DFT results

r²SCAN gives monoclinic CaMg₉Ag₃ (C2/m) a Drude plasma energy ħΩ_p of 5.08 eV, a r.m.s. Fermi speed of 6.80 ×10⁵ m/s, a figure of merit ρ0λ of 14.3 ×10⁻¹⁶ Ω m², a ħω_p,min of 4.93 eV, a maximum plasma frequency of 5.23 eV and a best-axis ρλ of 13.5 ×10⁻¹⁶ Ω m². r²SCAN gives tetragonal La₂Pt₄InSb₃ (P-4m2) a Drude plasma energy ħΩ_p of 4.17 eV, a r.m.s. Fermi speed of 6.59 ×10⁵ m/s, a figure of merit ρ0λ of 19.7 ×10⁻¹⁶ Ω m², a ħω_p,min of 3.58 eV, a maximum plasma frequency of 4.43 eV and a best-axis ρλ of 17.5 ×10⁻¹⁶ Ω m². r²SCAN predicts that hexagonal Mg₆AuBi₂ (P-62m) has a Drude plasma energy ħΩ_p of 3.17 eV, a r.m.s. Fermi speed of 7.09 ×10⁵ m/s, a figure of merit ρ0λ of 39.3 ×10⁻¹⁶ Ω m², a ħω_p,min of 2.11 eV, a maximum plasma frequency of 4.61 eV and a best-axis ρλ of 21.6 ×10⁻¹⁶ Ω m². r²SCAN gives orthorhombic Tm₂AlSi₂ (Immm) a Drude plasma energy ħΩ_p of 4.28 eV, a r.m.s. Fermi speed of 5.38 ×10⁵ m/s, a figure of merit ρ0λ of 16.2 ×10⁻¹⁶ Ω m², a ħω_p,min of 3.28 eV, a maximum plasma frequency of 5.43 eV and a best-axis ρλ of 10.5 ×10⁻¹⁶ Ω m².